the reaction Cu(hfac)(vtms)* → Cu(CF3C(O)CC(CF3)O)(vtms)* + H* on Al-terminated θ-CuAl2(001) precovered with 21.9 Cu per nm² (1.83 nm² cell, hfac: hexafluoroacetylacetonate, vtms: vinyltrimethylsilane, SiC5H12) was studied in harmonic transition-state theory on optB88-vdW//rev-vdW-DF2 (remark: the same calculation in rev-vdW-DF2 missed its lab check on clean surfaces' barriers; the surface itself rearranges; the layer rearranges into a lower form than its reference; it may split as it lands; counts from the reactant's rearranged layer; the top may be too high, as its layer is in a higher form than the reactant's; the layer is metastable; may be too fast, as any rise to the separated fragments isn't counted), where its log10 k_fwd (s⁻¹) at 200 °C equals -5.5, its log10 k_fwd (s⁻¹) at 300 °C equals -2.3 and its log10 k_fwd (s⁻¹) at 400 °C equals -0.1.

Ni(iPr-amd)2* → Ni(CH3CH(CH2)NC(CH3)NCH(CH3)CH3)(iPr-amd)* + H* on Al/Ni-terminated NiAl(110) at a CH3 precoverage of 2.4 nm⁻² (1.64 nm² cell, iPr-amd: N,N'-diisopropylacetamidinate) was studied in harmonic transition-state theory on RPBE//rev-vdW-DF2 (remark: DFT didn't follow the whole path; may be too fast, as any rise to the separated fragments isn't counted; the reactant is unbound in this method, so this means little), where its log10 k_fwd (s⁻¹) at 200 °C equals 2.9, its log10 k_fwd (s⁻¹) at 300 °C equals 4.7 and its log10 k_fwd (s⁻¹) at 400 °C equals 6.1.

adsorbed SiH3CH3 splitting into adsorbed CH3 and adsorbed SiH3 on the Si-terminated (111) facet of CoSi2, precovered with 6.3 CH2CHCH2 nm⁻² (supercell area of 1.12 nm²) was studied in harmonic transition-state theory on RPBE//rev-vdW-DF2 (remark: the surface itself rearranges; the barrier may be too high, as the path starts above the reactants' lowest state; a structure isn't fully relaxed; the layer rearranges into a higher form than its reference, and a lower one may exist; the search may have missed a lower arrangement of the layer; the barrier may be too low, as DFT didn't follow the whole path; the reactant is unbound in this method, so this means little), where its log10 k_fwd (s⁻¹) at 200 °C equals -31.4, its log10 k_fwd (s⁻¹) at 300 °C equals -23.9 and its log10 k_fwd (s⁻¹) at 400 °C equals -18.7.

the reaction Ru(cymene)(tmm)* → Ru(tmm)* + cymene* on Ru(0001) precovered with 7.5 NH per nm² (1.59 nm² cell, cymene: p-cymene, tmm: trimethylenemethane) was studied in harmonic transition-state theory on optB88-vdW//rev-vdW-DF2 (remark: the same calculation in rev-vdW-DF2 missed its lab check on clean surfaces' barriers; the layer has a lower arrangement that the search missed; the path may rise further; only an estimate, as no saddle converged; may be too fast, as any rise to the separated fragments isn't counted), where its log10 k_fwd (s⁻¹) at 200 °C equals 4.8, its log10 k_fwd (s⁻¹) at 300 °C equals 6.1, its log10 k_fwd (s⁻¹) at 400 °C equals 7.1 and its base-10 logarithm of the reaction probability per incident gas molecule at 300 °C, if not blocked by the layer equals -1.9.

CHC(O)CCHO* → CHCC(CH)O* + O* on Ir(100) was studied in harmonic transition-state theory on RPBE//rev-vdW-DF2 (remark: the barrier may be too low, as DFT didn't follow the whole path), where its log10 k_fwd (s⁻¹) at 200 °C equals 2.3, its log10 k_fwd (s⁻¹) at 300 °C equals 4.2, its log10 k_fwd (s⁻¹) at 400 °C equals 5.6 and its log10 kb (s⁻¹ per site, unit coverages) at 300 °C equals 4.4.

Within harmonic transition-state theory on rev-vdW-DF2, the surface step Si3H8* + F* → SiH3SiH2SiH2* + HF* on the Si-terminated TaSi2(10-12) surface carrying 15.7 preadsorbed F per nm² (supercell area of 1.53 nm²) (remark: this method missed its lab check on clean surfaces' barriers; the surface itself rearranges; the layer rearranges into a lower form than its reference; an adsorbed state may be short-lived; it may split as it lands; the layer rearranges into a higher form than its reference, and a lower one may exist; the layer has a lower arrangement that the search missed; the barrier may be far too high, as the path may not begin at the reactant's lowest pose; the search may have missed a lower arrangement of the layer; may include a further rebuilding of the surface) is found to have a log10 of the forward rate constant in s⁻¹ at 200 °C, per site at unit coverages of -23.5, a log10 of the forward rate constant in s⁻¹ at 300 °C, per site at unit coverages of -17.3 and a log10 of the forward rate constant in s⁻¹ at 400 °C, per site at unit coverages of -12.8.

Within harmonic transition-state theory on optB88-vdW//rev-vdW-DF2, the H dissociation step SiH3N(C(CH3)(NCH(CH3)2))(CH(CH3)2)(ad) → SiH2N(C(CH3)(NCH(CH3)2))(CH(CH3)2)(ad) + H(ad) on the Co/Si-terminated CoSi(100) slab (remark: the same calculation in rev-vdW-DF2 missed its lab check on barriers; a lower, chelated state may have been missed; it probably has a faster way to split) is found to have a log10 k_fwd (s⁻¹) at 200 °C of 8.6, a log10 k_fwd (s⁻¹) at 300 °C of 9.5 and a log10 k_fwd (s⁻¹) at 400 °C of 10.1.

transfer of H from adsorbed Rh(Me-amd)(CO)2 to the surface, giving Rh(CH3NC(CH3)NCH2)(CO)2* and H*, on Rh(111) carrying 5.7 NH per nm² (1.57 nm² cell, Me-amd: N,N'-dimethylacetamidinate) was studied in harmonic transition-state theory on RPBE//rev-vdW-DF2 (remark: may be too fast, as any rise to the separated fragments isn't counted), where its log10 k_fwd (s⁻¹) at 200 °C equals -6.7, its log10 k_fwd (s⁻¹) at 300 °C equals -3.6, its log10 k_fwd (s⁻¹) at 400 °C equals -1.4 and its base-10 logarithm of the reaction probability per incident gas molecule at 300 °C, if not blocked by the layer equals -21.3.

the SiH3SiH2* → SiH3* + SiH2* step on the Ni/Si-terminated NiSi(010) slab (bulk axes ordered b < a < c) was studied in harmonic transition-state theory on r²SCAN+rVV10//rev-vdW-DF2 (remark: the same calculation in rev-vdW-DF2 missed its lab check on barriers; further bonds break past the saddle), where its log10 k_fwd (s⁻¹) at 200 °C equals 9.6, its log10 k_fwd (s⁻¹) at 300 °C equals 10.2 and its log10 k_fwd (s⁻¹) at 400 °C equals 10.6.

Within harmonic transition-state theory on RPBE//rev-vdW-DF2, the reaction CH4* → CH3* + H* on Al-terminated Al3Ti(110) precovered with 8.6 CH3 per nm² (1.4 nm² cell) (remark: the surface itself rearranges; the layer rearranges into a lower form than its reference; an adsorbed state may be short-lived; the layer has a lower arrangement that the search missed; counts from the reactant's rearranged layer; the top may be too high, as its layer is in a higher form than the reactant's; the layer is metastable) is found to have a log10 k_fwd (s⁻¹) at 200 °C of -26.5, a log10 k_fwd (s⁻¹) at 300 °C of -20.2 and a log10 k_fwd (s⁻¹) at 400 °C of -15.7.

the reaction HfH(NH2)(Cp)* → HfH(Cp)* + NH2* on Hf/N-terminated HfN(100) was studied in harmonic transition-state theory on rev-vdW-DF2 (remark: this method missed its lab check on barriers), where its log10 k_fwd (s⁻¹) at 200 °C equals -0.7, its log10 k_fwd (s⁻¹) at 300 °C equals 1.6, its log10 k_fwd (s⁻¹) at 400 °C equals 3.3 and its log10 kb (s⁻¹ per site, unit coverages) at 300 °C equals 10.3.

Within harmonic transition-state theory on optB88-vdW//rev-vdW-DF2, the reaction Ru(Me-amd)2(CO)2* → Ru(Me-amd)(CO)2* + Me-amd* on Al-terminated RuAl(100) precovered with 4.3 C2H5 per nm² (1.61 nm² cell, Me-amd: N,N'-dimethylacetamidinate) (remark: the same calculation in rev-vdW-DF2 missed its lab check on clean surfaces' barriers; the barrier may be too high, as the path starts above the reactants' lowest state; only an estimate, as no saddle converged; may be too fast, as any rise to the separated fragments isn't counted) is found to have a log10 k_fwd (s⁻¹) at 200 °C of -9.2, a log10 k_fwd (s⁻¹) at 300 °C of -6.0, a log10 k_fwd (s⁻¹) at 400 °C of -3.8 and a base-10 logarithm of the reaction probability per incident gas molecule at 300 °C, if not blocked by the layer of -15.5.

the reaction H2* → 2 H* on Ru/Si-terminated CsCl-type RuSi(110) precovered with 14.4 H per nm² (supercell area of 0.97 nm²) was studied in harmonic transition-state theory on optB88-vdW//rev-vdW-DF2 (remark: the same calculation in rev-vdW-DF2 missed its lab check on clean surfaces' barriers; getting through the layer probably has a higher barrier), where its log10 k_fwd (s⁻¹) at 200 °C equals 7.8, its log10 k_fwd (s⁻¹) at 300 °C equals 8.2, its log10 k_fwd (s⁻¹) at 400 °C equals 8.4, its log10 kb (s⁻¹ per site, unit coverages) at 300 °C equals 12.6 and its base-10 logarithm of the reaction probability per incident gas molecule at 300 °C, if not blocked by the layer equals -3.3.

Within harmonic transition-state theory on optB88-vdW//rev-vdW-DF2, the reaction Al(CH3)2(Cp)* → Al(CH3)2* + (Cp)* on Al-terminated Ni2Al3(10-11) (remark: the same calculation in rev-vdW-DF2 missed its lab check on barriers; an adsorbate's ring lies on the surface, and has nearly left its metal) is found to have a log10 k_fwd (s⁻¹) at 200 °C of 13.0, a log10 k_fwd (s⁻¹) at 300 °C of 13.1 and a log10 k_fwd (s⁻¹) at 400 °C of 13.1.

Within harmonic transition-state theory on RPBE//rev-vdW-DF2, the reaction SiF3N(CH3)2* → N(CH3)2* + SiF3* on Si/Ti-terminated C54-TiSi2(131) (axes a < b < c) (remark: DFT didn't follow the whole path) is found to have a log10 k_fwd (s⁻¹) at 200 °C of 7.7, a log10 k_fwd (s⁻¹) at 300 °C of 8.5, a log10 k_fwd (s⁻¹) at 400 °C of 9.0, a log10 kb (s⁻¹ per site, unit coverages) at 300 °C of 0.6 and a log₁₀ of the surface reaction probability per collision from the gas phase at 300 °C of -9.4.

Within harmonic transition-state theory on optB88-vdW//rev-vdW-DF2, the reaction Cu(P(CH3)3)(acac)* → Cu(acac)* + P(CH3)3* on Al/Cu-terminated η2-CuAl(001) (axes b < c < a) (acac: acetylacetonate) (remark: the same calculation in rev-vdW-DF2 missed its lab check on barriers) is found to have a log10 k_fwd (s⁻¹) at 200 °C of 4.6, a log10 k_fwd (s⁻¹) at 300 °C of 6.0, a log10 k_fwd (s⁻¹) at 400 °C of 6.9, a log10 kb (s⁻¹ per site, unit coverages) at 300 °C of 4.1 and a log₁₀ of the surface reaction probability per collision from the gas phase at 300 °C of 0.0.